First-principles data

| crystal | symmetry | method | result |
|---|---|---|---|
| Hf6Cu3Al4 | C2/m | r²SCAN | largest local moment 0.52 μ_B; magnetic polarization J 0.00 T; magnitude of the spin polarization at the Fermi level 0.0 %; FM stabilisation energy against the most favourable competing order -17 meV per magnetic atom |
| Na4EuSi2Te6 | C2 | PBE | largest local moment 6.86 μ_B; magnetic polarization J 0.20 T; FM stabilisation energy against the most favourable competing order 0.0 meV per magnetic atom |
| FeMnTe2 | No. 115 | r²SCAN | largest local moment 3.93 μ_B; magnetic polarization J 0.00 T; FM stabilisation energy against the most favourable competing order -306 meV per magnetic atom |
| CrFeCs2S4 | No. 12 | r2SCAN+rVV10 | largest local moment 3.19 μ_B; magnetic polarization J 0.00 T |